When a C atom (bonded to 3 H and C) of intact adsorbed MeCHO on a-Si₃N₄ with 4.3 NH₂ sites and 4.3 NH sites per nm² of surface (coverage 0.86 × 10¹⁴ cm⁻²) is calculated with r²SCAN+rVV10 (remark: one small patch, and a learned potential made the glass; the surface is metastable, as it has a lower form; at best metastable, as a reacted form is lower), the bond length d(C-H) is 1.09 Å, the C–C bond length is 1.51 Å and the perpendicular height above the outermost heavy atom of the adsorbate-free substrate is 0.6 Å.
When a C atom (in C7H9Ru; bonded to 3 H and C) of the adsorbed product of the step O-H* + Ru(EtCp)2 → O-Ru(EtCp)* + EtCpH on hydroxylated α-Al₂O₃ (0001) facet with bridge-bonded OH at a surface concentration of 15.3/nm² (coverage 0.73 × 10¹⁴ cm⁻²) is calculated with r²SCAN+rVV10 (remark: the product may have lower forms), the bond length d(C-H) is 1.09 Å, the C–C bond length is 1.52 Å and the perpendicular height above the outermost heavy atom of the adsorbate-free substrate is 3.1 Å.
We ran r²SCAN+rVV10 on a C atom (in C2H6In; bonded to 3 H and In; one of 2 alike) of the adsorbed product of the step O-H* + InMe3 → O-InMe2* + CH4 on hydroxylated (001) surface of anatase TiO₂ with 4.7 terminal OH groups per nm² (coverage 0.78 × 10¹⁴ cm⁻²) (remark: the real surface's full reconstruction is left out; the product may have lower forms) and found that its bond length d(C-H) is 1.09 Å, its bond length d(C-In) is 2.14 Å and its perpendicular height above the outermost heavy atom of the adsorbate-free substrate is 2.3 Å.
We ran r²SCAN+rVV10 on a C atom (in C5H5Mg; bonded to H and 2 C, and to Zn of the surface) of reacted MgCp2 (split into C5H5Mg (on O and Zn) and C5H5 (on In)) on bare a-InGaZnO₄ surface (coverage 0.86 × 10¹⁴ cm⁻²) (remark: one small patch, and a learned potential made the glass; other products may be lower) and found that its bond length d(C-H) is 1.09 Å, its C–C bond length is 1.44 Å, its interatomic distance of the C-Zn bond (adsorbate to substrate) is 2.15 Å and its perpendicular height above the outermost heavy atom of the adsorbate-free substrate is 0.5 Å.